Calculated properties

According to r2SCAN, Pt migration by the interstitial mechanism in 3C-SiC [F-43m] (path: the lowest for long-range travel, charge +2) (remark: a rival form or path lies close; not checked against measurements) has a diffusion barrier at -1.5% volume change under isotropic (hydrostatic) strain of 2.217 eV, a diffusion barrier at +1.5% volume change under isotropic (hydrostatic) strain of 2.405 eV, a lowest migration barrier over all orientations under -2% biaxial strain in the (001) plane of 1.719 eV, a lowest migration barrier over all orientations under +2% biaxial strain in the (001) plane of 2.134 eV, an Em under [110] uniaxial stress at -1% strain (most favourable orientation) of 2.085 eV and an Em under [110] uniaxial stress at +1% strain (most favourable orientation) of 2.276 eV.